DFT results

With SG4, we obtain for the (001) surface of Au-In-Bi compound Au$_{3}$In$_{2}$Bi$_{2}$ (space group C2/m, no. 12) (d$_{slab}$ = 5.7 Å) a vacuum work function of 3.79 eV.

Calculations on the (100) surface of EuC$_{2}$ (europium carbide) (space group I4/mmm, no. 139) (d$_{slab}$ = 3.8 Å) with r2SCAN+SOC (remark: doubtful: it includes the strain energy of another functional's geometry) yield a surface energy γ of 0.95 J/m².